DFT results

Formula	Space group	System	Functional	Remark	Surface energy [J/m²]
ZrNbSi(001) slab	I4/mmm, No. 139	-	DFT-r2SCAN	-	1.9
CaRhSn<sub>2</sub>(041) slab	Cmcm, No. 63	-	DFT-r2SCAN	-	0.8
Bi<sub>2</sub>In<sub>2</sub>Te<sub>5</sub>(0001) slab	P-3m1, No. 164	-	r2SCAN+rVV10	-	0.2
Chevrel-phase Mo<sub>3</sub>S<sub>4</sub>(10-11) slab	-	-	DFT-r2SCAN	-	0.4
V4InAlC2	P-6m2	(0001) surface	DFT-r2SCAN	-	1.6
orthorhombic Ca<sub>2</sub>Ge(001) slab	-	-	DFT-r2SCAN	-	0.7
NiInSb(331) slab	F-43m, No. 216	non-spin-polarized	r2SCAN+rVV10	-	0.9
LaSnO(101) slab	P4/nmm, No. 129	-	DFT-r2SCAN	-	0.7
Bi<sub>2</sub>Se(10-13) slab	P-3m1, No. 164	-	r2SCAN+rVV10	-	0.4
Mo<sub>2</sub>BeB(104) slab	Amm2, No. 38	-	DFT-r2SCAN	-	3.5
Ta<sub>2</sub>Si(312) slab	I4/mcm, No. 140	-	DFT-r2SCAN	-	2.8
Nd<sub>3</sub>GaO<sub>6</sub>(110) slab	Cmc2<sub>1</sub>, No. 36	-	DFT-r2SCAN	-	1.0
SrSCl(010) slab	Immm, No. 71	-	r2SCAN+U	-	0.2
Ti3P-type Ta<sub>3</sub>Si(100) slab	-	-	DFT-r2SCAN	-	2.9
MoGeSi(103) slab	I4mm, No. 107	-	DFT-r2SCAN	-	2.0
HfZrW<sub>4</sub>(331) slab	F-43m, No. 216	-	DFT-r2SCAN	-	3.4
Sr<sub>2</sub>NbN<sub>3</sub>(001) slab	C2/c, No. 15	-	r2SCAN+rVV10	-	1.1
TaW<sub>7</sub>(112) slab	P4/mmm, No. 123	-	DFT-r2SCAN	-	3.5
Dy	P63/mmc	(10-15) surface	r2SCAN+rVV10	-	1.2
La<sub>3</sub>GaO<sub>6</sub>(131) slab	Cmc2<sub>1</sub>, No. 36	-	DFT-r2SCAN	-	1.1
Sr<sub>2</sub>AlSbO<sub>6</sub>(311) slab	Fm-3m, No. 225	-	r2SCAN+rVV10	-	1.7
Cu<sub>2</sub>B<sub>2</sub>TeS<sub>3</sub>(30-1) slab	C2, No. 5	-	DFT-r2SCAN	-	0.3
MgCdTe<sub>2</sub>(11-20) slab	R3m, No. 160	-	r2SCAN+rVV10	-	0.4
RbCd(SCN)<sub>3</sub>(010) slab	P2<sub>1</sub>/c, No. 14	-	DFT-r2SCAN	-	0.1
α-BeO(11-20) slab	-	-	DFT-r2SCAN	-	1.6
Sc6Ni16Si7	Fm-3m	(111) surface	DFT-r2SCAN	-	2.1
K6Co2O7	P21/c	(110) surface	r2SCAN+U	may be polar	0.4
BeAl<sub>2</sub>SiN<sub>4</sub>(010) slab	Pc, No. 7	-	DFT-r2SCAN	-	1.9
Li<sub>2</sub>SrMg<sub>2</sub>(01-12) slab	R-3m, No. 166	-	DFT-r2SCAN	perhaps lowered by a distortion	0.5
Fe<sub>2</sub>Pt(118) slab	I4<sub>1</sub>/amd, No. 141	-	DFT-r2SCAN	-	2.0
YAuIn<sub>2</sub>(010) slab	Cmcm, No. 63	-	DFT-r2SCAN	-	0.7
InSbS<sub>3</sub>(10-1) slab	P2<sub>1</sub>/m, No. 11	-	r2SCAN+rVV10	-	0.4